Computed values

## Pd2MoO4 (space group C2/c)
r2SCAN results
formation energy: -1.31 eV/atom

## (041) LiMnIr6 surface (space group Pmmm)
r2SCAN results
surface energy γ: 2.00 J/m^2

## Al2Si7C7N2 (space group Cmc21)
r2SCAN results
net magnetization: 0.00 μ_B/atom

## Pb2BiIn3S8 (space group C2/m), (001) surface
r2SCAN results
E_vac − E_VBM: 4.63 eV